Computed values

When Ti(NMe2)4 adsorbed on bare bixbyite Y2O3(111) (molecularly adsorbed at 0.52 per nm²) is calculated with r2SCAN+rVV10, the net atoms-in-molecules (Bader) charge on the adsorbate is -0.23 e and the VL shift upon adsorption is -0.27 eV.

When SiH2(NHtBu)2 adsorbed on Si(100)-(2×1), with one Cl on each dimer atom (molecularly adsorbed at 0.42 per nm²) is calculated with r2SCAN+rVV10, the net atoms-in-molecules (Bader) charge on the adsorbate is 0.01 e and the VL shift upon adsorption is -0.01 eV.

We ran rev-vdW-DF2 on cyclo-CCCHCHCH adsorbed on the Al/Ir-terminated IrAl(110) surface and found that its net QTAIM charge on the adsorbate is -1.35 e, its Δφ on adsorption at 1.02 nm² per adsorbate is -0.25 eV and its highest adsorbate normal-mode frequency (harmonic approximation) is 3134 cm-1.

When cyclo[CH₂CH₂CH₂CH₂CH] adsorbed on the Ni-terminated (100) surface of δ-Ni₂Si (lattice axes b < a < c) is calculated with rev-vdW-DF2, the net QTAIM charge on the adsorbate is -0.06 e, the Δφ on adsorption at 1.05 nm² per adsorbate is -0.91 eV and the highest adsorbate normal-mode frequency (harmonic approximation) is 3032 cm-1.

When benzotriazole adsorbed on hydroxylated α-Al2O3(0001), with 15.3 bridging OH per nm² (molecularly adsorbed at 0.73 per nm²) is calculated with r2SCAN+rVV10, the net atoms-in-molecules (Bader) charge on the adsorbate is 0.00 e and the VL shift upon adsorption is 0.35 eV.

We ran r2SCAN+rVV10 on Sn(NMe2)4 adsorbed on a free monolayer of MoS2, with one top S in 16 missing (molecularly adsorbed at 0.72 per nm²) and found that its net atoms-in-molecules (Bader) charge on the adsorbate is 0.05 e and its VL shift upon adsorption is -0.47 eV.

When MeCp adsorbed on Ir(111) precovered with 5.6 CO per nm² (surface cell area 1.61 nm²) is calculated with rev-vdW-DF2, the net QTAIM charge on the adsorbate is 0.00 e, the ΔΦ_ads is -0.51 eV and the highest adsorbate normal-mode frequency (harmonic approximation) is 3108 cm-1.

We ran rev-vdW-DF2 on AlClF surface species on an Al₃Ti(110) slab with aluminum termination and found that its net QTAIM charge on the adsorbate is -0.71 e, its Δφ on adsorption at 1.4 nm² per adsorbate is 0.38 eV and its highest adsorbate normal-mode frequency (harmonic approximation) is 504 cm-1.